DFT results

At the LDA level, NiCo2Al2 (P3m1) shows a mean atomic volume of 12.2 Å3/atom.
According to AM05, MnTe (P63/mmc) (+2% biaxial strain in the (0001) plane) (remark: doubtful) has a D(E) averaged from about 0.2 eV below to about 0.2 eV above E_F of 0.376 states/eV per atom.
At the r2SCAN level, MgCuSn (F-43m) shows a compression modulus of 73 GPa.
At the GFN1-xTB (tight binding) level, Ga1 In5 N6 (P3m1) (uniaxial strain ∥ [11-20]: -3%, transverse dimensions constant) shows an E(ε) − E(0) of 5.853 meV per atom and a uniaxial normal stress (compression negative) of -3.850 GPa.
At the PBEsol level, MnRu2Al (I4/mmm) shows a formation energy of -0.37 eV per atom.
According to Stillinger-Weber (force field), ordered Cd0.5Zn0.5S (P-4m2) (in the CdZnSe2 lattice) has a shear modulus (VRH average) of 36.22 GPa, a Young's modulus (Voigt–Reuss–Hill average) of 88.31 GPa, an elastic stiffness coefficient c11 of 106.8 GPa, an elastic stiffness coefficient c12 of 20.14 GPa, an elastic stiffness coefficient c13 of 32.40 GPa and an elastic stiffness coefficient c33 of 88.44 GPa.
According to PBE, Ba1 Ca1 O4 V1 (I4mm) (in the SrCaVO4 lattice) has a D(E) averaged from about 0.2 eV below to about 0.2 eV above E_F of 0.318 states/eV per atom, a spin polarization ratio near the Fermi energy of 83.73 % and a highest spin moment of any atom of 0.755 Bohr magnetons.
At the PBE level, O5 Ta1 V1 (P2_1/m) (remark: doubtful) shows an electron band mass of 3.00 m_0.
At the r2SCAN level, C1 N2 Zr3 (C2/m) (in the Ti3CN2 lattice) shows an average nearest-neighbor distance ⟨d_NN⟩ of 2.126 angstrom and a mean distance d_avg of the 6 nearest atoms from the Zr site of 2.131 angstrom.
According to PBEsol, Al1 In2 O6 Y1 (R3) (in the ScIn2AlO6 lattice) has an electron band mass of 0.32 m_0.
According to GLLB-SC, Si8CGe7 (C2) (+1.5% biaxial strain in the (001) plane) has a calculated lowest direct bandgap of 0.731 eV.
According to PBE, ordered Hf0.5Ti0.5GeO4 (Cm) (remark: doubtful) has an electron band mass of 3.66 m_0.